| Compound | Case | Method | E_vac − EF [eV] | experiment |
|---|---|---|---|---|
| NbO-type WN (110) surface | outermost layer a half layer of W2N2, subsurface WN | r2SCAN | 3.87 | WN (phase not stated): work function 5 eV |